## SrNiZn (Pnma)
DFT (r2SCAN) results
magnetic moment: 0.00 μB/atom

## Pb8Ti15SiO48 (Cm)
B3LYP results
magnetic moment: 0.00 μB/atom

## cubic W₁₃Ta₃ (Pm3̄m)
DFT (r2SCAN) results
magnetic moment: 0.00 μB/atom

## orthorhombic BiPd₅Mg₂ (Pbam)
DFT (r2SCAN) results
magnetic moment: 0.00 μB/atom

## triclinic TcGa₇Cu₈O₁₆ (P1)
DFT (r2SCAN) results
remark: the magnetic order is undecided
magnetic moment: 0.06 μB/atom

## hexagonal PbAgTb (P6₃mc)
DFT (r2SCAN) results
remark: 4f moments left out
magnetic moment: 0.00 μB/atom

## triclinic AlGa₇Gd₈O₂₄ (P1̄)
DFT (r2SCAN) results
remark: the magnetic order is undecided
magnetic moment: 0.00 μB/atom

## orthorhombic Co₃Sc₂Ge₅ (Cmc2₁)
DFT (PBEsol) results
magnetic moment: 0.00 μB/atom

## monoclinic Zr₄Rh₂Te₁₃ (C2/m)
r2SCAN+rVV10 results
magnetic moment: 0.00 μB/atom

## monoclinic Cu₂KS₃ (P2₁/c)
HSEsol results
magnetic moment: 0.00 μB/atom

## SrPbGeO5 (P-1)
DFT (r2SCAN) results
magnetic moment: 0.00 μB/atom

## Rb3OF (C2/c)
DFT (r2SCAN) results
magnetic moment: 0.00 μB/atom

## kesterite AZTS
DFT (r2SCAN) results
magnetic moment: 0.00 μB/atom

## Ga2TiO5 (Pnnm)
DFT (r2SCAN) results
magnetic moment: 0.00 μB/atom

## orthorhombic palladium phosphide sulfide (Pbcn)
r2SCAN+rVV10 results
magnetic moment: 0.00 μB/atom

## rhombohedral BiKSe₂ (R3̄m)
r2SCAN+rVV10 results
magnetic moment: 0.00 μB/atom

## hexagonal Ag₃Ca₃GeP₂ (P6̄2m)
DFT (r2SCAN) results
magnetic moment: 0.00 μB/atom

## Bi2Te3-type In2Te3 (R-3m)
r2SCAN+rVV10 results
magnetic moment: 0.00 μB/atom

## rhombohedral Cr₂Ta₂C₃ (R3̄m)
DFT (r2SCAN) results
magnetic moment: 0.00 μB/atom

## tetragonal Ga₂Fe₄Mn₂H (P4/mmm)
DFT (r2SCAN) results
magnetic moment: 1.73 μB/atom

## Gd2Hg (I4/mmm)
r2SCAN+rVV10 results
magnetic moment: 5.38 μB/atom

## hexagonal Hf₃GaN₂ (P6₃/mmc)
r2SCANh results
magnetic moment: 0.00 μB/atom

## orthorhombic Sr₂Ge₂Bi (Cmmm)
DFT (r2SCAN) results
magnetic moment: 0.00 μB/atom

## rhombohedral TaTi₁₅S₃₂ (R3̄m)
r2SCANh results
magnetic moment: 0.00 μB/atom